near-interface O vacancy in Al2O3/Al0.25Ga0.75N(0001), interface 1 between Al0.25Ga0.75N (Ga face, (0001)) and amorphous Al2O3, 4.8 Å into the Al2O3, 3 Al nearest neighbours, E_F at VBM (Al0.25Ga0.75N), with respect to O2 molecules / DFT-HSE06 (remark: one site in one model; a nearby site is lower; a lower state of another sort isn't counted; not converged with the cell's size; a lower structure may be missing; not checked against measurements) / formation energy (q = +2) 1.45 eV
OH-terminated amorphous HfO2 (6.7 OH nm⁻²), reaction O-H* + MoCl5 → O-MoCl4* + HCl at a full inhibitor layer of butylphosphonic acid (bound by BuPO3H2 + OH* → PC4H10O3* + H2O; 3.3 per nm²), less one molecule per cell,, lateral cell area 1.19 nm², under 10 Pa of gas / transition-state theory on optB88-vdW//r²SCAN+rVV10 (remark: not checked against measurements; a product has no bond to the surface, and might desorb; from a constrained structure, not a true saddle; one patch of a glass that a learned potential made; the separated products may be too high; with estimated vibrations) / log10 of net reaction events per site per second at 250 °C, disregarding competing reactions 4.1 / log10 of net reaction events per site per second at 400 °C, disregarding competing reactions 4.0 / log10 of net reaction events per site per second at 550 °C, disregarding competing reactions 3.3
TS geometry for migration of atomic fluorine into W(110), F coverage 1.8 atoms/nm², between the most stable subsurface sites at depths of up to 2.15 Å and 2.15–4.3 Å / rev-vdW-DF2 / vibrational wavenumber of F in the frozen host (lower of two modes normal to the path) 527 cm^-1 / larger of the two fluorine normal-mode frequencies transverse to the reaction path with the host immobilized 676 cm^-1
hydroxylated m-ZrO2(-111) with 4.5 bridging OH/nm², reaction [C4H8O]H* + Ru(EtCp)2 → [C4H8O]Ru(EtCp)* + EtCpH (Ru(EtCp)2 = bis(ethylcyclopentadienyl)ruthenium) at a full inhibitor layer of butanal (bound by butanal + H* → C4H9O*; 3.0 per nm²), less one molecule per cell,, lateral cell area 1.33 nm², under 10 Pa of gas / transition-state theory on HSE06-D3(BJ)//r²SCAN+rVV10 (remark: not checked against measurements; an unconfirmed saddle; the separated products may be too high; with estimated vibrations) / log10 of net reaction events per site per second at 150 °C, disregarding competing reactions -24.1 / log10 of net reaction events per site per second at 250 °C, disregarding competing reactions -19.6 / log10 of net reaction events per site per second at 350 °C, disregarding competing reactions -16.7
rutile GeO2 (P42/mnm), vacancy of Ge, charge -1, spin 1/2, about Cs symmetry, nucleus: Ge with 6 O at 1.85 to 1.93 Å, 2.7 Å from the atom with the most spin / DD-PBE0 on HSE06 geometries (remark: the state is in doubt; the isotropic part lacks core polarization) / ⁷³Ge Fermi contact hyperfine interaction 4.86 MHz / anisotropic ⁷³Ge hyperfine coupling constant b (A∥ = a + 2b) 0.11 MHz
the gas-phase dissociative ionization e⁻ + Me2S2 → CH3SS + CH3⁺ + 2 e⁻, parent molecule: dimethyl disulfide / CCSD(T)//ωB97X-D3(BJ) (remark: not checked against measurements) / reaction threshold energy from thermochemistry at 0 K 12.27 eV
gas-phase reaction GaCl3(PMe3) → GaCl3 + PMe3 / a collision-limit estimate on ωB97M(2)//PBE0-D3(BJ) (remark: not checked against measurements) / upper limit of log10 k∞ (k∞ in s⁻¹) at 200 °C 1.9 / upper limit of log10 k∞ (k∞ in s⁻¹) at 300 °C 4.8 / upper limit of log10 k∞ (k∞ in s⁻¹) at 400 °C 6.8
hcp Ru(0001) / 3 atomic planes of Ta-terminated rock-salt TaN(111) / fcc Rh(111) junction, stacking sequence from the bottom, 4:3:4 surface-cell match, coherency strain at most 0.3%, relative azimuthal rotation of close-packed rows between neighbours 30° then 30° / DFT-r2SCAN (remark: an idealized interface) / Bader charge per area on the lower Ru (positive = electron loss) -5.9 e/nm² / Bader charge per area on the TaN (positive = electron deficit) 12.8 e/nm² / Bader charge transfer per unit area, top Rh (positive when this Rh donates electrons) -6.9 e/nm²